{"formula": "(311)-oriented Au1 Ti1 Tl1 surface", "sg": "F-43m", "xc": "DFT (r2SCAN)", "remark": "may be polar", "surface formation energy [J m-2]": 1.2}
{"formula": "Ag1 As3 Ca2 Ni2 O12", "sg": "C2/c", "xc": "r2SCAN+U", "net magnetization [μ_B/atom]": 0.0}
{"formula": "Sc2CF", "sg": "R-3m", "xc": "DFT (PBEsol)", "B0 [GPa]": 107}
{"formula": "Au3 Be4 Pd1", "sg": "Im-3m", "xc": "DFT (r2SCAN)", "B0 [GPa]": 167}
{"formula": "Mg2 O8 Sn3", "sg": "P6_3mc", "xc": "hybrid DFT (HSE06)", "κL along a at 300 K (HSE06, BTE) [W/m-K]": 13.70, "κph,b (300 K, HSE06 BTE) [W/m-K]": 13.70, "lattice thermal conductivity along the c axis at 300 K (BTE, HSE06) [W/m-K]": 6.67, "phonon mean free path at 50% cumulative lattice thermal conductivity at 300 K (BTE, HSE06) [nm]": 99.9, "orientation-averaged phonon thermal conductivity at 300 K excluding phonon-isotope scattering (BTE with the HSE06 hybrid functional) [W/m-K]": 11.74, "Γ_4ph/Γ_total of heat-carrying modes (300 K, BTE, HSE06) [%]": 2.9}
{"formula": "Al1 P1 Si1", "sg": "P3m1", "xc": "hybrid DFT (HSE06)", "Nv*K* for holes (HSE06)": 2.0, "HSE06 hole effective mass along the lightest direction [m0]": 0.41, "maximum effective mass of holes over all directions with the HSE06 hybrid functional [m0]": 3.82, "minimum same-k energy spacing between the topmost valence band and the next near the valence band maximum in HSE06 [eV]": 0.03, "assured hole Fermi surface complexity factor (HSE06)": 2.0, "assured DOS mass md* for holes from HSE06 [m0]": 0.91}
{"formula": "Al5 Co1 O18 Te3", "sg": "P4_2nm", "xc": "DFT (r2SCAN)", "D_calc [g/cm³]": 5.53, "formation energy with respect to competing phases [meV atom⁻¹]": 0, "E_coh [eV atom⁻¹]": 5.17}
{"formula": "As1 In1 Se1 Sn1", "sg": "R3m", "xc": "hybrid DFT (HSE06)", "calculated band gap [eV]": 1.1}
{"formula": "ZrTiRu2Te2", "sg": "P-4m2", "xc": "r2SCAN with the gap of HSE06, with independent particles", "k_film(365 nm)": 2.87, "index of refraction of the film at 365 nm": 4.36}
{"formula": "O4 Ru1 V1", "sg": "P2_1/c", "case": "double counting: following, bands: r2scan, kelvin: 600", "xc": "r2SCAN+DMFT at 600 K, paramagnetic, with an assumed rate for phonons", "remark": "with mostly assumed scattering", "DMFT resistivity at 600 K [uOhm cm]": 332, "DMFT Seebeck coefficient at 600 K [uV/K]": 19}
{"formula": "Ag1 B3 Re2", "sg": "P-3m1", "xc": "r2SCAN+rVV10", "E_f [eV atom⁻¹]": -0.2}
{"formula": "Be4 C3 Zr1", "sg": "R-3m", "case": "spin-orbit: if heavy", "xc": "DFT (r2SCAN)", "300 K resistivity of 8-nm-wide square nanowires from r2SCAN, corrected for spin-orbit interaction where applicable [uOhm cm]": 88.3}
{"formula": "LiBa2SrGaP2H2S", "sg": "Pmm2", "case": "(102) surface", "xc": "DFT (r2SCAN)", "remark": "may be polar", "surface formation energy [J m-2]": 0.6}
{"formula": "Bi1 K1 Pt1", "sg": "P2_13", "xc": "HSE06, intrinsic part, bands filled at 300 K", "spin Hall conductivity (HSE06) [ħ/e S/cm]": 217, "HSE06 intrinsic SHC for a spin current polarized along its flow direction [ħ/e S/cm]": 26}
{"formula": "Co3Ni7", "sg": "C2/m", "xc": "DFT (r2SCAN)", "D_calc [g/cm³]": 9.21, "formation energy with respect to competing phases [meV atom⁻¹]": 18, "E_coh [eV atom⁻¹]": 4.67, "total DOS at the Fermi energy [per eV per atom]": 0.89}
{"formula": "TiMoSb3", "sg": "P-4c2", "xc": "DFT (r2SCAN)", "E_f [eV atom⁻¹]": -0.2}